DFT results

RPBE on r2SCAN geometries gives Co migration by the interstitial mechanism in TiSi2 [Cmcm] (axes a < c < b) (remark: not checked against measurements) an E_m along [100] of 3.49 eV, an upper bound on E_m for in-plane migration in (010) of 3.64 eV, an upper bound on the 3D migration barrier of 3.65 eV and a highest saddle-point energy along the Co diffusion path relative to bulk Co of 3.14 eV.
optB86b-vdW on r2SCAN geometries gives Rh migration by the interstitial mechanism in TaSi2 [P6222] (remark: not checked against measurements) an E_m along [100] of 1.85 eV, a 3D migration barrier of 2.14 eV and a highest saddle-point energy along the Rh diffusion path relative to bulk Rh of 4.00 eV.
r2SCAN gives diffusion of the pair of substitutional Si and a vacancy on Al sites in bulk Al3Sc (remark: this method missed its lab check) an E_mig of 1.17 eV.
PBEsol predicts that diffusion of the N self-interstitial along the Σ5 (210)[001] symmetric tilt grain boundary in rock-salt TiN (remark: not checked against measurements) has an E_m along [001] of 0.31 eV, an E_m along [1-20] of 1.39 eV, a migration barrier along the easiest direction, referenced to bulk of -0.46 eV and a migration barrier in the easiest direction minus the bulk's, plus the segregation energy of -4.31 eV.
r2SCAN gives Ga diffusion by exchange with a vacancy in iridium oxide [#136] (on Ir's site, paired with a vacancy of Ir) (remark: not checked against measurements; activation energies built on it missed their lab check) a 3D migration barrier of 4.82 eV and an energy of the highest solute–vacancy exchange transition state above the lowest-energy solute–vacancy pair of 3.17 eV.
r2SCAN predicts that vacancy-assisted diffusion of substitutional Ni on Ti sites in alpha-titanium [#194] (path: the lowest for long-range travel within one plane) has an E_mig of 0.91 eV.
optB86b-vdW on r2SCAN geometries gives Y diffusion by exchange with a vacancy in rhodium aluminide [#221] (on Rh's site, paired with a vacancy of Rh) (remark: not checked against measurements; an upper bound; activation energies built on it missed their lab check) a 3D migration barrier of 3.51 eV and an energy of the highest solute–vacancy exchange transition state above the lowest-energy solute–vacancy pair of 1.77 eV.
PBEsol on r2SCAN geometries predicts that interstitial Mn (Mn_i) diffusion in Ta4N3 [#139] (vacancy-ordered rock-salt structure) (remark: not checked against measurements; a lower path may be missing) has a 3D migration barrier of 2.62 eV and a highest saddle-point energy along the Mn diffusion path relative to bulk Mn of 7.17 eV.
PBEsol gives diffusion of the pair of substitutional Ta and a vacancy on Ni sites along the Σ3 (111)[1-10] symmetric tilt grain boundary in CsCl-type NiAl (remark: not checked against measurements; the defect's lowest form includes an antisite, and might come apart; a lower path may exist) an E_m along [1-10] of 2.98 eV, an E_m along [11-2] of 2.98 eV, a migration barrier along the easiest direction, referenced to bulk of 0.36 eV and a migration barrier in the easiest direction minus the bulk's, plus the segregation energy of -1.14 eV.
RPBE on r2SCAN geometries predicts that interstitial Ag (Ag_i) diffusion in zirconium carbide [#225] (remark: not checked against measurements) has a 3D migration barrier of 2.69 eV, a highest saddle-point energy along the Ag diffusion path relative to bulk Ag of 9.64 eV, an energy of the true interstitial relative to the lowest-energy configuration, in which it occupies a host site of 1.83 eV and an E_m for the direct interstitial mechanism, solute never residing on a host site of 0.86 eV.
optB86b-vdW on r2SCAN geometries gives interstitial Sn (Sn_i) diffusion in Ti2AlN [#194] (remark: not checked against measurements) an activation energy for migration within the (001) plane of 1.21 eV, an upper bound on the 3D migration barrier of 12.45 eV and a highest saddle-point energy along the Sn diffusion path relative to bulk Sn of 3.38 eV.
RPBE on r2SCAN geometries predicts that Ca migration by the interstitial mechanism in WN [Pm-3m] (remark: not checked against measurements) has a 3D migration barrier of 6.36 eV and a highest saddle-point energy along the Ca diffusion path relative to bulk Ca of 7.50 eV.